sodium lanthanum titanate (NaLaTi2O6) (#123) ((100) biaxial strain, ε = +2%) was studied in DFT-r2SCAN (remark: doubtful), where its electron band mass equals 0.68 mₑ. Ga4GeO4 (#36) was studied in DFT-HSE06, where its theoretical VBM–CBM gap equals 2.8 eV. Within r2SCAN+rVV10, VW2Se4Te2 (#156) is found to have a D_calc of 7.992 g/cm³, a mean nearest-neighbour (NN) spacing of 2.584 Å, a lattice constant a of 3.380 Å, a c lattice constant of 20.79 Å and a mean distance between the vanadium site and the 6 closest atoms of 2.656 Å. Sc4Sb3Se (#65) ((001) biaxial strain, ε = -0.5%) was studied in DFT-r2SCAN, where its volume equals 24 Å³/atom. Au3Ni4 (#12) (FM) was studied in DFT-PBEsol, where its magnetic moment per atom equals 0.2 μB/atom. In4PAsSb2 (#115) was studied in DFT-HSE06, where its theoretical VBM–CBM gap equals 0.2 eV. Within PET-OMat-S+D3(BJ) (machine-learned potential), TlInCl6 (#5) ((001) biaxial strain, ε = -3.6%) is found to have a strain energy of 11.69 meV atom⁻¹ and a mean biaxial stress (tension positive) of -1.983 GPa. Within r2SCAN+D3(BJ), HfTe5 (Cmcm) (+3% uniaxial strain along [001], other dimensions held) is found to have a mean nearest-neighbour (NN) spacing of 2.887 Å, a minimum first-shell distance around Te of 2.752 Å and a longest Te bond length in the first coordination shell of 3.702 Å. Within MS-PBEl, ZrSn2Se6 (#162) is found to have a theoretical VBM–CBM gap of 0.3 eV. Mn3ZnC2 (P63/mmc) (spins ferromagnetic) was studied in DFT-HSE06, where its theoretical VBM–CBM gap equals 0.0 eV. Within optB86b-vdW, MgRh5P (#123) is found to have an electronic DOS in a window of about ±0.2 eV centered on the Fermi energy of 0.809 states/eV per atom. Mo4Ir (#87) was studied in DFT-PBEsol, where its theoretical VBM–CBM gap equals 0.0 eV.